| formula | case | theory | remark | result |
|---|---|---|---|---|
| Si-doped GaP (F-43m, 3.9×10²⁰ cm⁻³, 1.56% of P sites substituted) | periodic dopants in the neutral charge state, lattice vectors of the r2SCAN-relaxed undoped host, spin-orbit effects omitted | TASK on r²SCAN geometries | not checked against measurements | ΔEV on doping (host-core aligned) 0.127 eV; fraction of spectral weight preserved at the valence band edge 85 %; Si share of the VB edge 5.1 %; change in CBM energy due to doping, with the host atom cores as reference 0.021 eV; CBM spectral weight 99 %; Si character of the CBM 0.3 % |
| InGaZnO4 in the R3m structure with 2.78% S occupancy of the O positions (dopant density 1.4×10²¹ cm⁻³) | separate Ga and Zn layers, neutral dopants (periodic supercell), site neighbored by 1 Ga and 3 Zn, pristine r2SCAN lattice, site symmetry Cs, spin-orbit coupling excluded | r2SCAN meta-GGA | not checked against measurements; another form is close in energy, and other methods may prefer it | ΔEV on doping (host-core aligned) 0.265 eV; fraction of spectral weight preserved at the valence band edge 57 %; S share of the VB edge 22 %; change in CBM energy due to doping, with the host atom cores as reference 0.089 eV; CBM spectral weight 97 %; S character of the CBM 1.2 % |